## monoclinic silver lead iodide (AgPbI3) (P21/m)
r2SCAN+rVV10 results
calculated density: 6.09 g/cm3
cohesive energy of the solid: 2.67 eV atom⁻¹

## Li2SiTeO6 (R3)
r2SCAN+rVV10 results
volume per atom: 8.7 Å3/atom

## AlAsO4 (Cmcm)
r2SCAN meta-GGA results
total magnetic moment per atom: 0.00 μB per atom

## orthorhombic europium copper scandium telluride (EuCuScTe3) (Cmcm)
HSE06 hybrid DFT results
calculated minimum direct band gap: 1.02 eV
calculated density: 6.44 g/cm3